Simulation summary

According to rev-vdW-DF2, the band of the O-H stretch of weakly hydrogen-bonded OH bonded to Si (the higher in wavenumber of 2 such; one mode per cell) at the reacting site before the step O-Hf(C5H5)2Cl* + H2O → O-Hf(C5H5)2(OH)* + HCl (earlier: HfCp2Cl2 binds at O-H and loses Cl as HCl) on α-cristobalite SiO2(101) with 4.9 single silanols per nm² (1.6 nm² cell) (remark: such values missed their lab check in r2SCAN+rVV10) has a harmonic wavenumber of 3579 cm⁻¹.